Simulation summary

With ωB97M-V//ωB97X-D3(BJ), we obtain for the dimer-to-monomer reaction (CuH)2 → CuH + CuH in the vapor phase (remark: not checked against measurements) a bond dissociation energy at 0 K of 1.20 eV.
Calculations on the gas-phase reaction RhF2 → RhF + F with a collision-limit estimate on PBE0-D3(BJ) (remark: not checked against measurements; spin-orbit coupling is treated only roughly) yield a log10 of an upper bound on the high-pressure rate constant in s⁻¹ (200 °C) of -30.7, a log10 of an upper bound on the high-pressure rate constant in s⁻¹ (300 °C) of -22.4 and a log10 of an upper bound on the high-pressure rate constant in s⁻¹ (400 °C) of -16.6.
With r2SCAN, we obtain for chromium at the coincidence-lattice interface of copper (111) with the aluminum-terminated (0001) face of α-phase Al2O3 (most favorable segregation site, 1 solute per 0.72 nm², supercell with 13:4 surface cells, rotation angle 13.9°, in-plane strains in Al2O3 of -4.2% and -4.2%) (remark: an idealized interface, with no sites tried inside the Al2O3) a shortest Cr-O distance from the solute of 1.95 Å, a shortest Cr-Cu distance from the solute of 2.35 Å, a Bader charge of the Cr solute of 1.22 e, a Hirshfeld magnetic moment of the Cr solute of 3.02 μB and a Voronoi volume of the Cr solute of 11.6 Å³.
With r2SCAN+rVV10, we obtain for monoclinic (P21/c) ZrO2 where La occupies 3.12% of the cation sites and F occupies 1.56% of the anion sites (zero stress, one Zr31LaO63F special quasirandom structure (SQS)) an effective coordination number of F of 2.7 and a mean bond length of F of 2.234 Å.
With PBEsol, we obtain for the band of the symmetric Si-C stretch of CH3 bonded to Si (one mode per cell) at the reacting site after the step O-H* + SiMe3(NMe2) → O-SiMe3* + HNMe2 on hydroxylated monoclinic HfO2(001), with 7.6 bridging OH per nm² (1.1 nm² cell) (remark: not checked against measurements; the product may have lower forms) an infrared intensity (per cell, field normal to the surface) of 0.2 km/mol.
Calculations on Cl_O in amorphous In-Zn oxide (In:Zn = 1:1) (Fermi level at the conduction band edge, reference states ½Cl2 and ½O2, oxygen site with original nearest neighbors Zn (1.93 Å) and In (2.11, 2.13, 2.62 Å)) with HSE06 (relaxed in HSE06) (remark: a learned potential made the glass; not checked against measurements; one site in one model; in a larger cell the conduction band may take its electrons; includes a lasting rearrangement of the glass) yield a formation energy (charge -1) of 2.82 eV.
Calculations on the gas-phase reaction AsF3 + H2O → AsF2(OH) + HF with PBE0-D3(BJ) yield a magnitude of the transition state's imaginary frequency of 396 cm-1, a O-H distance in the transition state (breaking bond) of 1.067 Å, a As-F distance in the transition state (breaking bond) of 2.075 Å, a F-H distance in the transition state (forming bond) of 1.344 Å and a As-O distance in the transition state (forming bond) of 1.960 Å.
With r2SCAN+rVV10, we obtain for EtCOOH adsorbed on Si(100)-(2×1), with one H on each dimer atom (not dissociated, surface concentration 0.85E14 cm-2) (remark: not checked against measurements; at best metastable, as a reacted form is lower in r2SCAN+rVV10) an adsorption energy (negative if bound) of -0.36 eV.
With r2SCAN ΔSCF on r2SCAN+rVV10 geometries, we obtain for a C atom (bonded to H, 2 C and Ru; one of 5 alike) of intact adsorbed RuCpEt(CO)2 on amorphous Al2O3 with 7.2 OH per nm² (coverage 0.90 per nm²) (remark: its lab check passed, but had no case like this; one small patch, and a learned potential made the glass; the surface is metastable, as it has a lower form) a core-level C 1s binding energy (from the vacuum level of the adsorbate-free surface, calibrated to one measured line) of 290.30 eV.
Calculations on a free-standing (101) film of 5 cation layers cut from tetragonal (P42/nmc) ZrO2 (indexed on a 3.6 × 3.6 × 5.2 Å cell, with 1 HCl taken up on each face per 45 Å² cell) with r2SCAN on r2SCAN+rVV10 geometries (remark: not checked against measurements) yield a surface energy (mean of both faces, relative to the crystal and free HCl at 0 K) of 0.55 J/m2, an energy relative to the bulk monoclinic (P21/c) phase and free HCl at 0 K of 236.2 meV per cation, an energy of the crystal that it was cut from relative to the bulk monoclinic (P21/c) phase of 79.8 meV per cation and an energy change from the bare film (per HCl taken up, negative if favorable) of -1.951 eV.
Calculations on [Fe(OH)(H2O)5]⁺(aq) (octahedral, S = 2) with ωB97M-V/SMD//B3LYP-D4 with no outer waters yield an intrinsic atomic orbital charge on Fe of 1.40 e, a mean intrinsic atomic orbital charge per water ligand of 0.07 e, an intrinsic atomic orbital charge on the hydroxide ligand of -0.77 e, an intrinsic atomic orbital charge on the most positive H of 0.430 e and a spin population on Fe of 3.77.
With scalar-relativistic r2SCAN, we obtain for an isolated neutral In–In atom pair (most stable electronic state found within the spin-unrestricted approach) an expectation value of S² (2.4 Å apart) of 2.01 and an expectation value of S² (2.6 Å apart) of 2.01.
With detailed balance with unit sticking on rev-vdW-DF2, we obtain for CH3NH2/C54-TiSi2(111) (Si-terminated) (remark: this method missed its lab check on binding energies) a log10 of the desorption rate constant in s⁻¹ (200 °C) of 8.8, a log10 of the desorption rate constant in s⁻¹ (300 °C) of 10.1 and a log10 of the desorption rate constant in s⁻¹ (400 °C) of 11.1.
With transition-state theory on RPBE//r2SCAN+rVV10, we obtain for the reaction H* + H* → H2(g) (recombinative desorption) at neighbouring atoms of two dimers in one row (Si-H and Si-H) on Si(001)-(2×1), otherwise clean, 1 subsurface Sb atom under the site (in-plane supercell area 2.36 nm²) (remark: r2SCAN+rVV10 missed its lab check on barriers) a log10 of the rate constant of crossing the barrier in s⁻¹ (400 °C) of -0.3, a log10 of the rate constant of crossing the barrier in s⁻¹ (600 °C) of 3.0, a log10 of the rate constant of crossing the barrier in s⁻¹ (800 °C) of 5.1 and a log10 of the rate constant of crossing the barrier in s⁻¹ (1000 °C) of 6.5.
With RPBE on rescaled r2SCAN geometries, we obtain for the C–vacancy complex in Pt (space group Fm-3m, No. 225) (nearest neighbors of C: 5 Pt) (remark: not checked against measurements; run without spin, though r2SCAN would give the crystal moments) a binding energy of interstitial C to the vacancy (positive if they attract, without zero-point energy) of 0.22 eV and a binding energy of interstitial C to the vacancy (positive if they attract, with zero-point energy from r2SCAN) of 0.24 eV.
With r2SCAN+rVV10, we obtain for one Xe atom in low-density a-SiO2 (transition-state structure in the ring of 9 Si and 9 O forming one cell's limiting constriction, whose centre lies 2.56 Å from the nearest atom of the undistorted network, shortest contact 2.98 Å from guest Xe to host O) (remark: the glass is a bond-switching model) a Bader charge of Xe of 0.04 e, a largest displacement of an atom of the glass of 0.43 Å and a strain energy of the glass of 0.31 eV.